(001)-oriented rock-salt ScN surface, 11.2 Å film by GGA-PBEsol -> surface energy 1.34 J/m2